Computed values

DFT (LDA) gives NbRuIrCo [Pmmm] a mean density of states in a window of roughly ±0.2 eV centred on EF of 0.812 states/eV per atom and an average band velocity magnitude at EF of 4.248 10⁵ m/s.

LDA+SOC gives TiMo2SiC4 [P3m1] a mean density of states in a window of roughly ±0.2 eV centred on EF of 0.260 states/eV per atom.

r2SCAN+D3(BJ)-ATM gives CaAg3Si2 [Cmmm] a mean density of states in a window of roughly ±0.2 eV centred on EF of 0.289 states/eV per atom.

DFT-PBEsol gives LaYGa2Si2 [P-3m1] a mean density of states in a window of roughly ±0.2 eV centred on EF of 0.229 states/eV per atom, a Voigt–Reuss–Hill shear modulus of 57.84 GPa, an E_Hill of 140.7 GPa, a single-crystal elastic constant C11 of 181.2 GPa, a single-crystal elastic constant C12 of 62.62 GPa and a single-crystal elastic constant C13 of 52.30 GPa.